Q: What does HSE06 give for defect complex of an oxygen vacancy and an added hydrogen atom near the a-La2O3/a-SiO2 heterointerface (distance from interface 1 into the amorphous SiO2: 1.6 Å) (remark: one site in one model; a metastable level; the passivant doesn't stay bonded at the defect; its depth differs with its charge; this method missed its lab check)?
A: The transition level above valence band of amorphous La2O3 (+1/0) is 4.45 eV.

Task: estimate the HSE06 result for oxygen vacancy near the a-La2O3/a-HfO2 interface (d = 0.4 Å from interface 2 into a-HfO2, first shell 3 Hf / 1 La) (remark: one site in one model; a metastable level; not converged with the cell's size; this method missed its lab check).
Answer: transition level above valence band of amorphous La2O3 (+1/0) 3.51 eV, transition level below conduction band of amorphous La2O3 (+1/0) 1.21 eV, transition level above valence band of amorphous HfO2 (+1/0) 4.26 eV and transition level below conduction band of amorphous HfO2 (+1/0) 1.30 eV